Al2Cu (space group I4/mcm), freestanding 1.12 nm thick membrane with (101) surface orientation, made, 18 atomic planes, both sides ending in Al 0.34 Å above the adjacent Cu plane as cut, ordered O overlayer adsorbed on the upper side at 4.3 atoms nm⁻², current in the [010] direction at 300 K
functional: PBEsol on rescaled r2SCAN geometries
remark: not checked against measurements; for the clean film: partly reconstructed from the ideal cut
ballistic conductance ratio G/G_clean (same crystallographic direction): 0.857